PbZnSe2, two-dimensional structure; PBEsol (remark: doubtful); ionization potential 3.3 eV
Ag2BrI, two-dimensional structure; rev-vdW-DF2 (remark: doubtful); ionization potential 6.2 eV
Te2Se, two-dimensional structure; HSE06+D3 (remark: doubtful); ionization potential 5.9 eV
Po2Bi2S, sheet, two layers, parallel, Po over Po; MS0; ionization potential 4.8 eV
Mg2Ga2S5, sheet; HSE06+D3; ionization potential 6.1 eV
Ca2In2S5, two-dimensional structure; TASK; ionization potential 6.0 eV
SnZnS2, two-dimensional structure; LDA (remark: doubtful); ionization potential 4.5 eV
NbS2H, two-dimensional structure, two layers, turned 180°, S over S; r²SCAN+rVV10; ionization potential 6.6 eV
boron monoselenide, two-dimensional structure, two layers, turned 180°, Se over a hollow; N12-SX; ionization potential 5.9 eV
GaAlSeS, two-dimensional structure, two layers, turned 180°, Se over S; r²SCAN+D3(BJ) (remark: doubtful); ionization potential 5.1 eV
silicon monophosphide, two-dimensional structure, two layers, turned 180°, P over a hollow; vdW-DF3-opt2; ionization potential 5.6 eV
PbAt2, two-dimensional structure, two layers, parallel, At over a deeper At; HISS+SOC; ionization potential 5.6 eV
ZrSeHI, sheet; vdW-DF-cx (remark: doubtful); ionization potential 4.5 eV
InGaSe2, two-dimensional structure; SCAN (remark: doubtful); ionization potential 6.0 eV
gallium monoselenide, two-dimensional structure; HSEsol; ionization potential 6.3 eV
Ge2SeTe, two-dimensional structure, two layers, parallel, Se over a deeper Ge; mTASK (remark: doubtful); ionization potential 2.8 eV